Simulation summary

Task: estimate the DFT (r2SCAN) result for C-site Ca in 4H-carborundum (4H structure, Ca displaced from the hexagonal carbon site on relaxation, defect charge +2) (remark: rough, as its electronic state depends on the k-points).
Answer: on-site force constant of Ca along the softest direction 5.7 eV/Å², Ca self-force constant in the principal direction of intermediate stiffness 14.3 eV/Å² and on-site spring constant k_max of calcium in the direction of greatest stiffness 22.8 eV/Å²